DFT results

| crystal | space group | case | functional | volume per atom [Å3/atom] |
|---|---|---|---|---|
| cubic SbRh3 | Pm-3m | under biaxial strain of +2.4% in the (001) plane | HSE06 | 15.3 |
| rhombohedral In3GaSe3S | R3m | pressurized to 2 GPa | LDA | 24.9 |